Calculated properties

Formula  Space group  System  Functional  Remark  Result
SnSe  P21/m, No. 11  two-dimensional crystal, 1 layer  PBEsol  doubtful: it includes the strain energy of another functional's geometry  formation energy -0.35 eV/atom
HfIrCu4  F-43m  Au substituting for Ir, 1 in 4  r²SCAN  -  N(E) within ~0.4 eV of E_F 0.518 states/eV per atom
AgAu3La2Si4  P-4m2, No. 115  -  r2SCAN+rVV10  -  N(E) within ~0.4 eV of E_F 0.305 states/eV per atom
Rh2Mo  Pnma, No. 62  (100) surface, 7.1 Å film  BEEF-vdW  doubtful: it includes the strain energy of another functional's geometry  E_surf 2.59 J m-2
In6Ni4La  I-42m, No. 121  (001) surface, 14.2 Å film  BEEF-vdW  doubtful: it includes the strain energy of another functional's geometry  E_surf 1.18 J m-2
SnGe2STe2  Pm  -  HSE06  -  calculated max. energy gap near E_F 1.086 eV; calculated E_LUMO − E_HOMO 1.086 eV
CaKBrI2  P21/m, No. 11  (010) surface, 6.9 Å film  PBEsol  -  E_surf 0.23 J m-2
Ru4Ni  Immm  (001) surface, 19.6 Å film  HISS  -  vacuum work function 4.37 eV
BiNi2SbAs2  P21, No. 4  -  HSE06  doubtful: it includes the strain energy of another functional's geometry  formation energy -0.20 eV/atom
Al4P2AsSb  P3m1  -  PBEsol  -  electron effective mass 0.36 mₑ
Al3Ir2Ca2  C2/m, No. 12  -  r2SCAN+rVV10  -  formation energy -0.74 eV/atom
SnPt3Te8  P-3m1  -  MACE-MPA-0 (machine-learned potential)  -  VRH shear modulus G 25.03 GPa; VRH Young's modulus 64.83 GPa; elastic tensor component C11 122.1 GPa; elastic tensor component C12 44.47 GPa; elastic tensor component C13 39.85 GPa; elastic tensor component C33 46.41 GPa